Sc2Sn3O9 in P6_3/mcm, no. 193 / r²SCAN / atomic volume 14.1 Å3/atom
CuCd2GaSeS3 in Cm, no. 8 / r²SCAN / atomic volume 22.6 Å3/atom
La3AuSi3 in Imm2, no. 44 / GGA-PBEsol / atomic volume 24.0 Å3/atom
KMo3Te3 in P6_3/m, no. 176 / r²SCAN / atomic volume 27.4 Å3/atom
Ba3GaO in Pm-3m, no. 221 / r²SCAN / atomic volume 32.0 Å3/atom
ordered Sb2Se2.625S0.375 in P-1, no. 2 / HSE06+D3 / atomic volume 25.3 Å3/atom
Sc9Al3O2 in P-3m1, no. 164 / r2SCAN+rVV10 / atomic volume 18.1 Å3/atom
HfAl2 in Fd-3m / r²SCAN / atomic volume 17.1 Å3/atom